Computed values

Within LDA, cubic Co2 Li1 Si1 in Fm-3m is found to have an electronic DOS in a window of about ±0.4 eV centered on the Fermi energy of 0.726 states/eV per atom, a shear modulus (VRH average) of 131.4 GPa, a VRH-averaged elastic modulus E of 324.7 GPa, a stiffness matrix element C11 of 353.5 GPa, a stiffness matrix element C12 of 130.4 GPa and a stiffness matrix element C44 of 146.6 GPa. Within GGA-PBEsol, hexagonal yttrium oxide in P-3m1 is found to have a shear modulus (VRH average) of 51.43 GPa, a VRH-averaged elastic modulus E of 138.6 GPa, a stiffness matrix element C11 of 259.2 GPa, a stiffness matrix element C12 of 149.5 GPa, a stiffness matrix element C13 of 101.3 GPa and a stiffness matrix element C33 of 182.3 GPa. As measured, Y2O3 (Ia-3) has a shear modulus of 69.6 GPa (ceramic, 298 K, extrapolated to zero porosity) and a Young's modulus of 173 GPa (polycrystal, 293 K).